Calculated properties

We ran r2SCAN meta-GGA on Zr2RhSi (Pmc2_1) and found that its 450 nm reflectance is 52 %, its 550 nm reflectance is 57 %, its 633 nm reflectance is 58 % and its 650 nm reflectance is 58 %.